Calculated properties

Task: estimate the DFT (r2SCAN) result for GaZrSe [No. 129].
Answer: bulk modulus 107 GPa

Task: estimate the DFT (r2SCAN) result for ErFeC2 [Amm2].
Answer: shear modulus 98 GPa and Young's modulus 244 GPa

Q: What does DFT (r2SCAN) give for Al2Si2O7 [P21/c]?
A: The lattice thermal conductivity in its best direction at 300 K by the Boltzmann equation in r2SCAN is 21.29 W/(m K).

Q: What does anisotropic Eliashberg theory in r2SCAN give for V₃GaC₂ [No. 194]?
A: The superconducting temperature by anisotropic Eliashberg theory in r2SCAN, with any correction for spin-orbit coupling is 0.6 K.

Q: What does AMSET without the carriers' screening of phonons (r2SCAN's bands fitted to HSE06's, with spin-orbit coupling) give for ordered AgIn₀.₅Ga₀.₅Se₂ [No. 82]?
A: The mobility of holes at 900 K by AMSET is 7 cm²/(V s), the peak power factor with holes at 900 K by AMSET is 10.8 μW/(cm K²), the Seebeck coefficient with 10¹⁹ holes per cm³ at 900 K by AMSET is 478 μV/K, the peak figure of merit with holes at 900 K for an assumed lattice is 0.66, the mobility of holes at 900 K by AMSET along the second-best axis is 7 cm²/(V s) and the rate at which polar phonons scatter holes in the pure crystal at 900 K is 212.8 per ps.

Task: estimate the G0W0 from r2SCAN result for K₃BaNb₄O₁₂ [No. 229].
Answer: lifetime of electrons at 2 eV by G0W0 1.55 fs, inelastic mean free path of electrons at 2 eV by G0W0 0.7 nm and inelastic mean free path of electrons at 5 eV by G0W0 1.6 nm

Task: estimate the hybrid DFT (HSE06) result for LuTa₃O₉ [No. 11] (temperature: 300).
Answer: lattice thermal conductivity in its best direction at 300 K by the Boltzmann equation in HSE06 6.81 W/(m K), mean lattice thermal conductivity with one isotope of each element at 300 K by the Boltzmann equation in HSE06 5.02 W/(m K), share of the heat-carrying phonons' scattering that is by four-phonon collisions at 300 K by the Boltzmann equation in HSE06 6.8 %, free path beyond which half of the heat is carried at 300 K by the Boltzmann equation in HSE06 14.7 nm, lattice thermal conductivity along a at 300 K by the Boltzmann equation in HSE06 4.12 W/(m K) and lattice thermal conductivity along b at 300 K by the Boltzmann equation in HSE06 6.81 W/(m K)

Task: estimate the DFT (r2SCAN) result for the (11-2) surface of MgSbF5 [C2/c].
Answer: surface energy 0.40 J/m²

Q: What does DFT (r2SCAN) give for NbV₂C₂ [No. 166]?
A: The volume is 11.1 Å³ per atom.

Task: estimate the hybrid DFT (HSE06) result for 2H-LiNbSe2 [P63/mmc].
Answer: calculated band gap 1.01 eV

Task: estimate the r2SCAN+rVV10 result for SnTeS [No. 14].
Answer: shear modulus 8 GPa and Young's modulus 20 GPa

Task: estimate the r2SCAN with the coupling to phonons result for Sc₅ZrN₆ [No. 12].
Answer: Sommerfeld coefficient γ in r2SCAN, with any correction for spin-orbit coupling 4.39 mJ/(mol K²)